Calculated properties

cubic GeS6SiSr2 [Fm-3m, #225] by r2SCAN (remark: doubtful: the cell and its end members may not have kept one structure) -> E_mix (ref. SrSiS3 and SrGeS3, both Pm-3m) -11.43 meV atom⁻¹